First-principles data

crystal	space group	theory	result
RbIn3Te4	P4/mcc	r2SCAN+rVV10	mass density 5.76 g/cc; cohesive energy per atom 2.98 eV atom⁻¹
Mg2InO2(BO3)	P2/m	r²SCAN	cell volume per atom 10.4 Å³ per atom